{"formula": "BaTe2", "sg": "Pnma", "xc": "HSE06+SOC", "undoped Seebeck coefficient (600 K) [μV/K]": -173, "undoped Seebeck coefficient (900 K) [μV/K]": -140}